Computed values

- 3C-SiC (F-43m, #216), N–vacancy defect pair (NC–VSi), 3C, charge state 0, S = 3/2, approx. C_3v symmetry: r²SCAN on HSE06 geometries (remark: such values missed their lab check; a state with opposed spins is lower; not HSE06's ground state; not corrected for spin contamination) zero-field splitting D (spin-spin part only) 1380 MHz, size of the zero-field splitting E (spin-spin part only) 0.00 MHz